## Si(111) with adsorbed H covering the rest of the surface, band of the symmetric Si-H stretch of SiH2 bonded to Cl and Si (one mode per cell) at the reacting site after the step SiH2Cl2(g) → SiH2Cl* + Cl* (at two neighbouring top atoms (bare Si and bare Si)), cell covering 1.2 square nanometres
rev-vdW-DF2 results
remark: the product may have lower forms
band position (harmonic approximation): 2131 cm⁻¹